Simulation summary

Compound  Method  Remark  Result
P63/mcm Sc5Ge3(0001) on P-3m1 CaZn2P2(0001)  r2SCAN+rVV10 with HSE06 band edges  this method failed a lab check: a barrier's change between two metals on one substrate  electron barrier 0.604 eV; hole barrier 0.893 eV
4H-SiC/a-Al0.5La0.5O0.91N0.39 interface  dielectric-dependent PBE0  a learned potential made the glass  calculated insulator gap 4.23 eV
BaO(100) contacted by CoPt(001)  r2SCAN+rVV10 with HSE06 band edges  this method failed a lab check: a barrier's change between two metals on one substrate  electron barrier 0.197 eV; hole barrier 3.03 eV
Al(100) on top of LiC(011), coincidence cell 4  r2SCAN+rVV10  -  shortest distance across 2.01 Å; interface dipole 1.99 eV
a-HfO2 with a Ta3Rh metal gate  r2SCAN  a learned potential made the glass  work function of the parted electrode 4.03 eV; unrelaxed work of separation 3.29 J/m²
AgInO2(01-12) on top of NaF(100)  r2SCAN+rVV10  -  work of separation 0.775 J/m²; shortest distance across 2.18 Å; interface dipole 2.04 eV
Bi2O2Se(103) on top of AlGaAs2(100) [zincblende (110)]  r2SCAN+rVV10  -  work of separation 1.22 J/m²; shortest distance across 1.73 Å; interface dipole -0.639 eV
BL Ni2AsTe2  r2SCAN+rVV10  this method failed a lab check: work of separation  work of separation 0.378 J/m²
TiC(100) on top of AlGaAs2(100) [zincblende (110)]  r2SCAN+rVV10  -  shortest distance across 1.95 Å; interface dipole 0.304 eV
triclinic HfZrO4(001) [baddeleyite (001)] on top of Ba2OTe(001)  r2SCAN+rVV10  -  work of separation 0.854 J/m²; shortest distance across 2.72 Å; interface dipole 1.25 eV
SrCu2O2(100) on top of Ta3N5(110)  r2SCAN+rVV10 with HSE06 band edges  -  valence offset (film less substrate) 0.00862 eV; conduction offset (film less substrate) 0.867 eV
P63/mmc Ti3AlC2(0001) on F-43m InSb(111)A  r2SCAN+rVV10  this method failed a lab check: work of separation  work of separation 2.91 J/m²